Computed values

LiAu3, film, in (111) orientation,, thickness ~9 Å, Pd replacing the outermost Au atoms
functional: PBEsol
mean NN distance: 2.710 angstrom
z_max − z_min of the atomic positions: 6.929 angstrom
nearest-neighbor distance between a substituted site and the rest of the film: 2.670 angstrom

Au2Bi in Fd-3m, no. 227, Bi_{Au}⁰ center, Bi-rich case, periodic cell with 24 atoms
functional: PBEsol
remark: doubtful
formation energy E_f: 1.32 eV

MoNi, (110) film, about 11 Å thick ({100} on the underlying cubic axes), with Ag for the outermost Ni
functional: PBEsol
work function: 4.78 eV

Sn2ZnO3 in P2_1/m, no. 11, ultrathin sheet, 1 layer thick
functional: r²SCAN+D3(BJ)
remark: doubtful: it relaxed to a cell whose proportions differ from the given one's by over 8%
E_vac − E_CBM: 2.83 eV

Cd2SiGeAs4 in I-4, no. 82
functional: PBEsol
theoretical density: 5.341 g cm⁻³
mean NN distance: 2.441 angstrom
unit-cell edge length a: 5.908 angstrom
c: 11.14 angstrom
average bond length from Si to its 4 closest atoms: 2.366 angstrom
average bond length from Ge to its 4 closest atoms: 2.447 angstrom

red copper oxide in Cmme, no. 67, with +2.4% equibiaxial strain applied parallel to (110)
functional: PBE
lattice parameter b: 6.239 angstrom
c: 4.412 angstrom

CuSnO2 in P4mm, no. 99, ultrathin sheet, 1 layer thick
functional: PBE+D3(BJ)
DOS near EF (about ±0.2 eV): 0.239 states/eV per atom

chromium disilicide in I4/mmm, no. 139
functional: PBEsol
unit-cell edge length a: 3.052 angstrom
c: 7.478 angstrom
theoretical density: 5.156 g cm⁻³
mean NN distance: 2.450 angstrom
shortest nearest-neighbor distance: 2.436 angstrom
observed: CrSi2 (P6222): density = 4.9 g/cm³

manganese monoselenide in R-3m, no. 166, Sb_{Se} center, site fraction 1/14
functional: MACE-MPA-0 (machine-learned potential)
substitution energy: 1.26 eV

Ga5AlAs6 in P3m1, no. 156, Si_{Ga} center (site 3 of 5), site fraction 1/20
functional: PBEsol
substitution energy: 1.09 eV

WMo2Si6 in C222, (001) surface, 19.7 Å film
functional: r2SCAN
remark: doubtful: it includes the strain energy of another functional's geometry
surface energy: 2.05 J/m²

TiTaC2 in R-3m, no. 166, (11-20) slab, t_film = 9.3 Å
functional: PBEsol
surface energy: 3.91 J/m²

Mg2ZnHgSeTe3 in Pm
functional: PBEsol
heat of formation: -0.56 eV per atom

NbWCN in P3m1, (11-20) surface, 5.9 Å film
functional: PBE
mean NN distance: 2.093 angstrom
extent of the slab's atomic coordinates along the surface normal: 4.339 angstrom
shortest nearest-neighbor distance: 2.018 angstrom

2H β-gallium monoselenide, ultrathin sheet, 3-layer stack
functional: r²SCAN+D3(BJ)
mean NN distance: 2.445 angstrom
z_max − z_min of the atomic positions: 20.89 angstrom
mean layer spacing: 8.070 angstrom

InGaAlN3 in P3m1, neutral N vacancy (next to 3 Ga and 1 In), 24-atom cell, from the pure elements
functional: PET-OMat-S (machine-learned potential)
formation energy E_f: 2.19 eV

BeCdZnSe3 in P3m1, (11-20) surface, 7.9 Å film
functional: PBEsol+D3(BJ)
E_vac − E_CBM: 3.89 eV

Ta2BP in R-3m, no. 166, (11-20) slab, t_film = 10.0 Å
functional: r2SCAN
theoretical E_gap: 0.00 eV

Cs2Ni3Se4 in Fmmm
functional: HSE06
theoretical E_gap: 2.02 eV

ZrNb2CN2 in C2/m, Sc substituting for Zr, 1 in 5
functional: PBEsol
substitution energy: -0.47 eV

MgZn4O5 in R3m, no. 160, v_{O}⁰ center (site 3 of 5), 30-atom supercell
functional: PBEsol
average outward displacement of the defect's nearest neighbors: -0.127 angstrom
largest host-atom relaxation distance: 0.178 angstrom

C15 Laves phase TaV2
functional: WC
DOS near EF (about ±0.4 eV): 1.370 states/eV per atom

alpha-SnO in P4/nmm, sheet, 4 layers
functional: rev-vdW-DF2
mean NN distance: 2.245 angstrom
z_max − z_min of the atomic positions: 16.98 angstrom
mean layer spacing: 4.879 angstrom

CuPt-ordered GaAlAs2 in R3m, no. 160, (11-20) slab, t_film = 8.0 Å
functional: LDA
E_vac − E_VBM: 5.37 eV